Within r²SCAN + T-matrix and Boltzmann transport, Ti on In's site in bixbyite In2O3 (Ia-3) (C2-symmetric In site, charge +1, no free-carrier scattering, 1e20 defects/cm³) (remark: this method missed its lab check on dopants that give free carriers) is found to have a lattice thermal conductivity at room temperature with defect scattering from the mass difference only of 13.0 W/mK.

An O atom (neighbours Zn at 1.83 Å (which has 3 O), In at 2.09 Å (5 O), In at 2.11 Å (6 O); 2.98 Å from the defect) at an O vacancy (charge +2; the missing O was bonded to 2 In and 2 Zn; nearest metals Zn at 1.9 Å, In at 2.2 Å, In at 2.3 Å, Zn at 2.5 Å and In at 3.6 Å) in amorphous 3:1:2 indium-gallium-zinc oxide (1 eV broadening, energy scale calibrated to ZnO's measured peak) was studied in LAK with a full core hole on r²SCAN geometries (remark: such values missed their lab check; a learned potential made the glass), where its O K-edge absorption onset at a cross section of 0.25 Mb equals 531.69 eV, its centre of gravity of the oxygen K-edge X-ray absorption spectrum over 528–548 eV equals 538.46 eV, its O K-edge NEXAFS peak position (1st of 5) equals 533.3 eV, its energy position of oxygen K-edge XANES peak 2 of 5 equals 537.8 eV, its photon energy at the 3rd of 5 O K-edge absorption maxima equals 540.0 eV and its photon energy of the 4th of 5 absorption maxima at the oxygen K edge equals 542.8 eV.

Within r²SCAN+rVV10, the reaction NMe3 → C3H8N* + H* (by C-H scission; NMe3 = trimethylamine) on bare W(110) (1.13 nm² cell) (remark: this method missed its lab check on barriers) is found to have a transition-state energy relative to the adsorbed state of 0.56 eV and a ΔE_TS (vs. separated reactants) of -0.86 eV.

Intact adsorbed SiH3(NEt2) on bare CoSi2(111), ending in a Si-Co-Si trilayer (coverage 0.91 per nm²) was studied in r²SCAN on r²SCAN+rVV10 geometries (remark: at best metastable, as a reacted form is lower), where its post-adsorption work function φ equals 3.94 eV.

Within r2SCAN meta-GGA, an In atom (bonded to 5 O; 3.62 Å from the defect) at interstitial H (charge +1; as a hydroxyl; nearest metals In at 2.7 Å, In at 2.7 Å, Ga at 2.9 Å, In at 3.6 Å and Ga at 4.0 Å) in amorphous InGaZnO4 of low density (5.53 g/cm³) (remark: such values missed their lab check, which had only other elements; a learned potential made the glass) is found to have a ¹¹⁵In NQCC (C_Q) of 157 MHz and a η (EFG) of 0.77.

Within r²SCAN+rVV10 with HSE06 band edges, tantalum on the germanium site in cristobalite-like GeSe₂ (I4̄2d) (remark: this method missed its lab check on levels) is found to have a zero-phonon line for electron capture in charge state +1 of 1.28 eV, a lattice reorganization energy λ (e⁻ capture, initial q = +1) of 0.14 eV and a spectral width of the emission at room temperature (e⁻ capture, initial q = +1) of 0.20 eV.

A pair made of a substitutional gallium impurity and an interstitial copper atom in diamond cubic Si (charge 0, atom: Ga with 4 Si at 2.33 to 2.45 Å and 1 Cu at 2.39 Å, part of the defect) was studied in PBEsol ΔSCF on r²SCAN geometries (remark: such values missed their lab check, which had only other elements; one k-point can split like atoms by about 0.3 eV), where its Ga 2p core-level binding energy shift relative to substitutional Ga on the Si site in charge state -1 equals 0.59 eV.

Within binary-encounter-Bethe (BEB) theory on Hartree-Fock orbitals with an ωB97M-V threshold, gaseous RuHCl3 (name: trichlorohydridoruthenium) (remark: not checked against measurements; Hartree-Fock's electronic state may differ from DFT's; a ground state's spin is unsure) is found to have a total electron-impact ionization cross section at 70 eV of 14.0 Å², a total electron-impact ionization cross section at 100 eV of 13.7 Å², a total electron-impact ionization cross section at 200 eV of 10.9 Å², a total electron-impact ionization cross section at 500 eV of 6.39 Å² and a total electron-impact ionization cross section at 1000 eV of 3.87 Å².

Within r²SCAN+rVV10, S adsorbed on clean Al(111), coverage 10.9 nm⁻² (0.83 nm² cell) (remark: a rebuilt layer, which a real surface needn't reach; this method missed its lab check on level shifts) is found to have a vacuum level relative to the Fermi level of 4.55 eV and a shift in work function (ΔΦ) caused by the surface modification of 0.36 eV.

C on Si's site in α-quartz SiO2 (P3221) (charge -1, spin 1/2, about C1 symmetry, nucleus: Si with 4 O at 1.60 to 1.63 Å, 2.9 Å from the atom with the most spin) was studied in r²SCAN on HSE06 geometries (remark: this charge is never the stable one), where its spin-up minus spin-down electron count in the atom's Voronoi cell equals 0.022 electrons.

Within r²SCAN+rVV10//rev-vdW-DF2, the dissociation of Ru(acac)(CO)₂* into Ru(CO)₂* and acac* on the Ru(101̄1) surface (acac: acetylacetonate) (remark: this method puts whole depositions too far uphill) is found to have a reaction energy E_rxn, non-interacting separate adsorbates of -0.71 eV.

Within r²SCAN+rVV10, the reaction H2 → H* + H* (on the surface's metal atoms) on bare tetragonal W2N(001), of the β-Mo2N type (1.46 nm² cell) (remark: the slab has a lower form) is found to have a H-H distance at the transition state, for a bond that the reaction breaks of 1.19 Å, a lower bound on the imaginary frequency of the transition state of 729 cm-1 and a ZPE correction to E_TS (reference: separated reactants) of 0.05 eV.